DFT results

| crystal | system | functional | remark | reaction energy ΔE (from the isolated molecule and bare glass, byproduct released as gas, negative if favorable) [eV] |
|---|---|---|---|---|
| carbon-doped oxide (SiCOH) with one CH3 for every three Si (amorphous Si₃₀C₁₀O₅₅H₃₀ model) | reaction Si-CH3 + HF → Si-F + CH4 of one molecule with one Si-CH3 bond, at a typical Si–C linkage of 1.83 Å, target Si bonded to 3 O and 1 C, leaving C to 3 H and 1 Si, with Si–C–X angles of 110°, 111° and 112° | rev-vdW-DF2 on r2SCAN+rVV10 geometries | the same calculation in r2SCAN+rVV10 missed its lab check on reaction energies; the glass is a bond-switching model | -1.39 |